Calculations on Cu2ZnSiS4 (copper zinc silicon sulfide) (Pc) (+2.4% biaxial strain in the (100) plane) with DFT-r2SCAN yield a minimum optical phonon frequency ω_min at the Γ point (imaginary modes negative) of 69.83 cm^-1, a mean clamped-ion dielectric constant of 6.734 and a direction-averaged n(0) of 2.595.
With SevenNet-0 (machine-learned potential), we obtain for Pb6SSe3Te2 (Pmm2) a minimum optical phonon frequency ω_min at the Γ point (imaginary modes negative) of -61.90 cm^-1.
With DFT-PBEsol, we obtain for Nb6CN5 (Amm2) a minimum optical phonon frequency ω_min at the Γ point (imaginary modes negative) of 191.6 cm^-1, a total EPC strength λ of 0.169 and an electronic MFP λe (T = 300 K) of 17.48 nm.
Calculations on HfZr2Se3Te3 (P3m1) (at 1.5 GPa) with rVV10 yield a minimum optical phonon frequency ω_min at the Γ point (imaginary modes negative) of 23.42 cm^-1.
Calculations on HfTeHBr (R3m) with rev-vdW-DF2 yield a minimum optical phonon frequency ω_min at the Γ point (imaginary modes negative) of 105.2 cm^-1.
Calculations on Sc2RuIr (P4/mmm) with DFT-PBEsol yield a minimum optical phonon frequency ω_min at the Γ point (imaginary modes negative) of 131.9 cm^-1, an ab-plane electron-phonon resistivity at 300 K of 4.016 μΩ·cm, a phonon-limited resistivity along the c axis at 300 K of 3.596 μΩ·cm, a total EPC strength λ of 0.131 and an electronic MFP λe (T = 300 K) of 28.09 nm.
Calculations on TeSe3O (P1) with DFT-r2SCAN yield a minimum optical phonon frequency ω_min at the Γ point (imaginary modes negative) of 35.55 cm^-1.
Calculations on Ga6AlAsSb6 (Imm2) with DFT-PBEsol yield a minimum optical phonon frequency ω_min at the Γ point (imaginary modes negative) of 38.06 cm^-1.